{"compound": "Cu2ZnNiTe4", "space_group": "I-42m", "method": "r²SCAN+rVV10", "Te 5s orbital occupancy per atom": 1.8, "occupied Te 5s band centre relative to EF [eV]": -11.42, "Te 5p orbital occupancy per atom": 4.6, "occupied Te 5p band centre relative to EF [eV]": -2.93}
{"compound": "triclinic C18H26N2O20Yb2", "space_group": "No. 2", "method": "r²SCAN+rVV10", "Yb magnetic moment [μ_B]": 0.95}
{"compound": "La2MnPt3Sb4", "space_group": "P-4m2", "method": "r²SCAN", "ρλ figure of merit along the worst transport axis [×10⁻¹⁶ Ω m²]": 111}
{"compound": "monoclinic As2La6P3S", "space_group": "No. 12", "method": "r²SCAN+rVV10", "As-site Vzz [×10²¹ V/m²]": 0.60, "arsenic electric field gradient (EFG) asymmetry parameter": 0.05, "As quadrupolar coupling magnitude [MHz]": 4.52, "maximum arsenic nuclear quadrupole resonance (NQR) frequency [MHz]": 2.26, "S-site Vzz [×10²¹ V/m²]": -0.60, "sulfur electric field gradient (EFG) asymmetry parameter": 0.70}
{"compound": "cubic Fe5Al3 intermetallic", "space_group": "No. 229", "method": "r²SCAN", "Bader volume averaged over Fe sites [Å3]": 15.2, "Bader volume averaged over Al sites [Å3]": 7.9}
{"compound": "cubic Cu7Sn intermetallic", "space_group": "No. 225", "method": "r²SCAN", "ωp [eV]": 6.44, "square root of the mean-square Fermi velocity [×10⁵ m/s]": 9.01, "electrical resistivity times electron MFP [×10⁻¹⁶ Ω m²]": 11.4}
{"compound": "monoclinic RbNa2ScCl6 (rubidium sodium scandium chloride)", "space_group": "No. 5", "method": "r²SCAN+rVV10", "Bader volume averaged over Rb sites [Å3]": 28.2, "Bader volume averaged over Na sites [Å3]": 8.9, "Bader volume averaged over Sc sites [Å3]": 9.6, "Bader volume averaged over Cl sites [Å3]": 33.8}
{"compound": "hexagonal MgPd2Sb (magnesium palladium antimonide)", "space_group": "No. 194", "method": "r²SCAN", "DOS at EF with SOC [per eV per atom]": 0.27}